{"compound": "W3ReSe8", "space_group": "P-6m2", "method": "PBE+D3(BJ)", "bulk modulus [GPa]": 51}
{"compound": "Hg2SSe", "space_group": "P3m1", "system": "biaxially strained by +2.4% in the (0001) plane", "method": "GGA-PBE", "volume [Å³ per atom]": 29.8}